First-principles data

Task: estimate the HSE06 result for near-interfacial V_O in an amorphous Al2O3/SiO2 bilayer, both layers amorphous (5.9 Å into the amorphous SiO2 from interface 2, at a site bonded to 2 Si) (remark: one site in one model; a metastable level; not converged with the cell's size; this method missed its lab check; includes rebonding).
Answer: vertical transition level relative to the a-Al2O3 valence band maximum, q = +1 → 0 5.80 eV, reorganisation energy released in charge state 0 after vertical charge transition from +1 5.03 eV and total mass-weighted displacement, +1/0 14.9 amu^½ Å